Calculated properties

HfS4Sr2 in Pbam, No. 55, (021) face, top layer half a layer of S, then half a layer of S and Sr; r2SCAN+rVV10; mean tensile surface stress (τ_11 + τ_22)/2 0.2 N/m